{"compound": "ScMoO4", "space_group": "C2/m", "method": "r²SCAN", "ΔEf [eV per atom]": -2.82}
{"compound": "La₁₇TmSc₆O₃₆", "space_group": "No. 1", "method": "HSE06", "volume per atom [Å³/atom]": 16.2}
{"compound": "ordered Mg₀.₅Cd₀.₅O", "space_group": "No. 166", "method": "HSE06", "calculated bandgap energy [eV]": 2.94}
{"compound": "MgNi₂O₃", "space_group": "No. 71", "system": "neutral nickel vacancy defect, Ni-rich", "method": "r²SCAN+U", "formation energy E_f [eV]": 3.89}
{"compound": "Sc₂OsIr", "space_group": "No. 225", "method": "r²SCAN", "bulk modulus [GPa]": 179}
{"compound": "Nd₃Ru₂Ga₃(0 1 0) surface", "space_group": "No. 63", "method": "RPBE", "adsorption energy of atomic hydrogen at the GGA-RPBE level [eV]": -0.631, "RPBE adsorption energy of CO [eV]": -2.01, "RPBE adsorption energy difference ΔE_H − ΔE_CO [eV]": 1.38}
{"compound": "Ca23MgTi4O32", "space_group": "Cmmm", "method": "r²SCANh", "volume per atom [Å³/atom]": 13.7}
{"compound": "CsKGeS₂", "space_group": "No. 12", "method": "r²SCAN+rVV10", "volume per atom [Å³/atom]": 33.5}
{"compound": "BaCdGeTe₄", "space_group": "No. 40", "method": "r²SCAN+rVV10", "crystal density [g/cm³]": 5.41, "decomposition energy ΔEd (compound minus competing phases) [meV atom⁻¹]": 19, "E_coh [eV per atom]": 3.31}
{"compound": "Ni2HfGa", "space_group": "Fm-3m", "system": "(111) surface, no spin", "method": "r²SCAN+rVV10", "work function φ [eV]": 4.94}
{"compound": "Pb₃TiO₅", "space_group": "No. 4", "method": "r²SCAN+rVV10", "volume per atom [Å³/atom]": 17.3}
{"compound": "Mo₃Zn₃N", "space_group": "No. 227", "system": "interstitial gallium atom", "method": "r²SCAN", "change in total magnetic moment of the cell on adding one Ga atom [μB]": 0.00}
{"compound": "ReGaGe", "space_group": "No. 129", "method": "r²SCAN", "volume per atom [Å³/atom]": 14.4}
{"compound": "Sr₂₀Ta₈O₃₉(0 0 1) surface", "space_group": "No. 1", "method": "r²SCAN", "non-dissociative H₂ adsorption energy with the r2SCAN functional [eV]": -0.15}
{"compound": "PrAg₂Zn₃", "space_group": "No. 191", "method": "r²SCAN", "remark": "4f moments left out", "magnetic moment per atom [μB per atom]": 0.00}
{"compound": "Hf₃V₂Ge₃", "space_group": "No. 193", "method": "r²SCAN+rVV10", "crystal density [g/cm³]": 10.62, "decomposition energy ΔEd (compound minus competing phases) [meV atom⁻¹]": 6, "E_coh [eV per atom]": 5.99, "N(EF) [per eV per atom]": 0.38}
{"compound": "Ba8Ag7InTe8F8", "space_group": "I-4m2", "method": "HSE06", "calculated bandgap energy [eV]": 1.38}
{"compound": "ordered Hg₀.₂₅Zn₀.₇₅Te", "space_group": "No. 31", "method": "r²SCAN+rVV10", "calculated bandgap energy [eV]": 1.18}
{"compound": "AlN", "space_group": "F-43m", "method": "G0W0 with the Bethe-Salpeter equation (from r²SCAN)", "remark": "estimated for the indirect exciton, with the direct one at 6.08 eV", "calculated optical energy gap from BSE on top of G0W0 [eV]": 5.13, "measured": "band gap = 5.4 eV (zincblende, 298 K)"}
{"compound": "K2CoO4", "space_group": "Pnma", "method": "r²SCAN", "volume per atom [Å³/atom]": 16.1}
{"compound": "FeCuSn", "space_group": "No. 129", "method": "r²SCAN", "volume per atom [Å³/atom]": 15.6}
{"compound": "Bi₁₆Ti₁₅VO₅₆", "space_group": "No. 2", "method": "r²SCAN", "remark": "the magnetic order is undecided", "magnetic moment per atom [μB per atom]": 0.01}
{"compound": "Co₈Ir", "space_group": "No. 139", "system": "dilute Os solute", "method": "r²SCAN", "ΔH_sol(Os) [eV]": 0.85, "solution energy of Os referenced to its chemical potential at saturation [eV]": 0.99, "volume change per Os solute atom [Å3]": -0.1}
{"compound": "Ir₇MoN₁₆", "space_group": "No. 1", "method": "HSEsol", "calculated bandgap energy [eV]": 0.75}
{"compound": "Ba₃GeO₅", "space_group": "No. 140", "method": "r²SCAN", "shear modulus μ [GPa]": 39, "modulus of elasticity [GPa]": 101}
{"compound": "BaPt2", "space_group": "Fd-3m", "method": "r²SCAN+rVV10", "crystal density [g/cm³]": 13.95, "decomposition energy ΔEd (compound minus competing phases) [meV atom⁻¹]": -79, "E_coh [eV per atom]": 5.65, "N(EF) [per eV per atom]": 0.46}
{"compound": "Ho₃ScO₆", "space_group": "No. 148", "method": "HSE06", "remark": "without spin-orbit coupling", "minimum vertical separation between the two lowest conduction bands near the CBM (HSE06, up to 5 eV) [eV]": 0.46}
{"compound": "Ba₂BN₂Br", "space_group": "No. 166", "method": "HSE06", "calculated bandgap energy [eV]": 3.34}
{"compound": "ordered In₀.₅Al₀.₅N", "space_group": "No. 33", "method": "DD-r²SCANH with spin-orbit coupling", "calculated bandgap energy [eV]": 3.26, "measured": "In0.5Al0.5N (alloy, wurtzite, P63mc): optical gap = 2.56 eV (film, sputtered on sapphire, degenerate n-type 10^20-10^21 cm-3, Burstein-Moss shifted)"}
{"compound": "Y₃BiO₆(123̄2) surface", "space_group": "No. 148", "method": "r²SCAN", "remark": "perhaps lowered by a distortion", "surface formation energy [J m⁻²]": 0.96}
{"compound": "Nb₆FeRh(2 0 1) surface", "space_group": "No. 200", "method": "r²SCAN", "surface formation energy [J m⁻²]": 2.56}
{"compound": "A15 Nb₃Pt(1 0 0) surface", "method": "r²SCAN", "work function φ [eV]": 4.11}